## gas-phase abstraction Ti(N(CH3)2)4 + H → Ti(CH3NCH2)(N(CH3)2)3 + H2
PW6B95-D3(BJ)//ωB97X-D3(BJ) results
remark: the same calculation in ωB97M-V missed its lab check on activation energies
enthalpy of the doublet transition state relative to the separated reactants at 298 K: -1.6 kJ/mol

## aqueous-phase deprotonation step [Cu(C$_2$H$_3$O$_2$)(H$_2$O)] → [Cu(C$_2$H$_3$O$_2$)(OH)]⁻ + H⁺, ligand, in any protonation state: acetate
LC-ωPBE-D3(BJ)/SMD//B3LYP-D4 with no outer waters and a literature proton hydration energy results
remark: the same calculation in ωB97M-V/SMD missed its lab check; the method's mean absolute error on like measurements is 4.1 log units
acid dissociation exponent at 25 °C: 10.0

## aqueous cleavage of the Si-C bond of Si(OH)3-C≡CH (a cluster model of a low-k film, as made or after a plasma) by HF, 3 additional explicit H₂O, etchant at 1 mol L⁻¹, associative reaction path
ωB97M-V/SMD//B3LYP-D4 results
remark: this method missed its lab check
ΔG of the reactant complex vs. separated reactants (25 °C): 17.1 kJ/mol
ΔG‡(TS1) relative to separated reactants (Si–F formation + 2 H transfers, 25 °C): 54.3 kJ/mol
Gibbs free energy of the intermediate (adduct) relative to the separated reactants at 25 °C: 34.8 kJ/mol
ΔG‡ of TS2 for Si–C cleavage with 2 H transfers at 25 °C, measured from the separated reactants: 80.7 kJ/mol
Gibbs free energy of the product complex relative to the separated reactants at 25 °C: -68.9 kJ/mol

## Mn substituting for one W atom at a depth of 2.2 Å in W(110)
BEEF-vdW on rescaled rev-vdW-DF2 geometries results
remark: the same calculation in rev-vdW-DF2 missed its lab check on pure metals
substitutional defect formation energy E$_f$ (μ_Mn from the isolated atom, μ_W from the elemental solid): -2.84 eV
solute segregation energy (zero at the corresponding site 4.4 Å deep, negative where this site is more stable): -0.07 eV

## gaseous NbH4⁺, triplet, rearranged, cation of: niobium tetrahydride
ωB97X-D3(BJ) results
ZPE correction: 0.790 eV
lowest harmonic wavenumber ν̃_min: 565 cm⁻¹
maximum harmonic wavenumber ν̃_max: 2579 cm⁻¹

## gas-phase reaction Al(OtBu)3 → Al(OH)(OtBu)2 + Me2C=CH2
r²SCAN-D4//PBE0-D3(BJ) results
remark: not checked against measurements
reaction enthalpy ΔH$_r$ at T = 298 K: 64.2 kJ/mol

## Si$_{0.5}$Ge$_{0.5}$(100) surface with OH on the Si atom and H on the Ge atom of every dimer, on alternating sides of the dimer row, etch step (*Ge)(*GeH)(*Si)Si(OH) + H2O(g) + H2O(g) → (*Ge)(*Si)Si(OH)2 + *GeH2 + H2O(g) (H2O breaking the Si-Ge dimer bond, with a second H2O as the proton's relay), target Si bound before the step to O at 1.66 Å, another Si at 2.36 Å and two Ge neighbours at 2.40 and 2.46 Å, 2.46 Å bond severed, in-plane cell area 1.22 nm²
HSE06-D3(BJ)//r²SCAN+rVV10 with a ωB97M-V cluster correction results
remark: not checked against measurements; one random arrangement of the alloy
combined adsorption energy E$_{ads}$ of both molecules in the pre-reaction complex (negative if favourable): -1.18 eV
net energy change from isolated reactants to isolated products: -1.08 eV
reaction energy before product desorption (relative to isolated reactants): -1.72 eV
desorption energy of the gas-phase product: 0.64 eV

## interstitial Se inside the layer in free-standing monolayer WSSe (Janus 2H)
r²SCAN+rVV10 + SOC results
remark: the same atoms are lower as another defect; such values missed their lab check
acceptor ionization energy (0/−1): 1.80 eV
acceptor level (0/−1) below E$_c$: -0.23 eV
vacuum-aligned ε(0/-1): -3.62 eV
double acceptor level (−1/−2) above E$_v$: 2.13 eV
double acceptor level (−1/−2) below E$_c$: -0.55 eV
vacuum-aligned ε(-1/-2): -3.30 eV

## oxygen vacancy near the a-SiO$_2$/a-InGaZnO$_4$ interface (model 2), 0.5 Å deep in the a-SiO$_2$ layer measured from interface 2, bonded to 1 Si and 2 Zn
DFT-HSE06 results
remark: one site in one model; one charge is only metastable; includes a wider rearrangement of the stack; not converged with the cell's size; this method missed its lab check; includes rebonding
charge transition level above the a-InGaZnO$_4$ VBM for +1 → +2, at the fixed geometry of the initial charge state: 0.51 eV
E$_{relax}$ after vertical transition (+1 → +2): 2.60 eV
mass-weighted displacement ΔQ between charge states +2 and +1: 12.2 amu^½ Å

## NbReSi in P$\bar{6}$2m, crystal structure from r2SCAN
HSE06 + Boltzmann transport with a constant relaxation time results
remark: the same calculation in r2SCAN missed its lab check on Hall coefficients for a constant mean free path; so anisotropic that a polycrystal's value can lie far from the mean
normal Hall coefficient at 295 K (low field along a, negative for n-type conduction): -4.79 ×10⁻¹⁰ m³/C
low-field ordinary R$_H$ (295 K, H ∥ c): -9.82 ×10⁻¹⁰ m³/C
direction-averaged ordinary low-field Hall coefficient R$_H$ at 295 K (negative for electrons): -6.47 ×10⁻¹⁰ m³/C

## InGaZnO$_4$:Si (R3m, 25% substitution on the In site, [Si] = 3.1×10²¹ cm⁻³), ordered uncharged dopants in a crystal with separate gallium and zinc layers, r2SCAN-optimized lattice of the undoped material, spin-orbit effects ignored
HSE06 on r²SCAN geometries results
remark: not checked against measurements
number of free electrons per dopant atom: 1
calculated E$_g$ (undoped host): 2.996 eV

## isolated neutral Br–Nb atom pair, lowest state found, E(AB) − E(A) − E(B)
scalar-relativistic ωB97M-V results
remark: not checked against measurements
interatomic potential at 2.2 Å: -3.431 eV

## bare β-Si$_3$N$_4$ (0001) surface, O atom (in C2H5O; bonded to C, and to Si of the surface) of reacted EtOH (split into C2H5O (on Si) and H (on N)), adsorbed at an areal density of 0.67/nm²
HSE06 ΔSCF on r²SCAN+rVV10 geometries results
remark: not checked against measurements; the surface is metastable, as it has a lower form; other products may be lower
core-level O 1s binding-energy shift (relative to O bonded to H and C in gaseous EtOH): -1.72 eV

## the gas-phase dissociative ionization e⁻ + BH2(OiPr) → BH(OiPr)⁺ + H + 2 e⁻
ωB97M-V//ωB97X-D3(BJ) results
remark: not checked against measurements
0 K thermochemical limit for the reaction: 10.32 eV

## F_i defect in amorphous In-Ga oxide, cation ratio In:Ga = 3:1, fluoride site in the -1 state, F bound to 2 In (2.12, 2.21 Å), E$_F$ at the CB edge, ref. ½F$_2$
DD-PBE0 results
remark: a learned potential made the glass; not checked against measurements; one site in one model
E^f (q = -1): -3.09 eV

## a-HfO$_2$ slab with 6.7 surface OH per nm², reaction [C6H13S]* + HfCp(NMe2)3 → NMe2* + [C6H13S]Hf(C5H5)(NMe2)2 (HfCp(NMe2)3 = (cyclopentadienyl)tris(dimethylamido)hafnium) at a full inhibitor layer of hexanethiol (bound by HexSH + OH* → C6H13S* + H2O; 4.2 per nm²), 1.19 nm² supercell, gas pressure 10 Pa
transition-state theory on HSE06-D3(BJ)//r²SCAN+rVV10 results
remark: not checked against measurements; a higher saddle may lie on the way; from a constrained structure, not a true saddle; in the adsorbed product the ligand only bridges to the surface; one patch of a glass that a learned potential made; other bonds change too; the separated products may be too high; with estimated vibrations
log10 of net reaction events per site per second at 150 °C, disregarding competing reactions: -34.2
log10 of net reaction events per site per second at 250 °C, disregarding competing reactions: -29.0
log10 of net reaction events per site per second at 350 °C, disregarding competing reactions: -25.5